DFT results

[DFT-r2SCAN] V₃O₄ (No. 214), element: Li: max. Li insertion strain (fully filled) = 0.60 %, theoretical specific capacity for lithium insertion = 91 mAh/g